First-principles data

harmonic transition-state theory on r2SCAN+rVV10//rev-vdW-DF2 gives the reaction (CH3)3CNH2* → (CH3)3CNH* + H* on Mo(110) precovered with 3.6 N(CH3)2 per nm² (1.12 nm² cell) (remark: the same calculation in rev-vdW-DF2 missed its lab check on clean surfaces' barriers; the layer rearranges into a higher form than its reference, and a lower one may exist; may be too fast, as any rise to the separated fragments isn't counted) a lg(k_fwd/s⁻¹) at 200 °C of 6.6, a lg(k_fwd/s⁻¹) at 300 °C of 7.7, a lg(k_fwd/s⁻¹) at 400 °C of 8.5 and a log₁₀ of the reaction probability per gas-surface collision at 300 °C, without blocking by the layer of -7.9.